Computed values

trigonal V2WO8 (P-3m1)
functional: r2SCAN+U
calculated min. direct gap: 2.30 eV

Ni3Pt7B (Cmcm)
functional: r²SCAN
ρ_calc: 17.17 g cm⁻³
E_compound − E_competing phases: 64 meV/atom
crystal binding energy relative to isolated atoms: 5.55 eV per atom
N(EF): 0.54 per eV per atom